First-principles data

reaction Rh(MeCp)* + O* → Rh* + cyclo[C(CH3)(O)CHCHCHCH]* on Rh(211) | harmonic transition-state theory on optB88-vdW//rev-vdW-DF2 (remark: the same calculation in rev-vdW-DF2 missed its lab check on barriers; an adsorbate's ring lies on the surface, and has nearly left its metal; the saddle is only one stage's, and another may be higher; a much lower path may exist; DFT didn't follow the whole path) | lg(kf/s⁻¹) at 200 °C, site-normalised, unit coverages -9.5 | lg(kf/s⁻¹) at 300 °C, site-normalised, unit coverages -5.6 | lg(kf/s⁻¹) at 400 °C, site-normalised, unit coverages -2.8
reaction Ir(EtCp)(cod)* + O* → Ir(cod)* + cyclo[C(CH2CH3)(O)CHCHCHCH]* on Ir(100), cod: 1,5-cyclooctadiene | harmonic transition-state theory on r2SCAN+rVV10//rev-vdW-DF2 (remark: the same calculation in rev-vdW-DF2 missed its lab check on barriers; the path may rise further; only an estimate, as no saddle converged) | lg(kf/s⁻¹) at 200 °C, site-normalised, unit coverages 8.7 | lg(kf/s⁻¹) at 300 °C, site-normalised, unit coverages 9.4 | lg(kf/s⁻¹) at 400 °C, site-normalised, unit coverages 9.9 | log10 of the backward rate constant in site⁻¹ s⁻¹ at 300 °C and unit coverages -20.7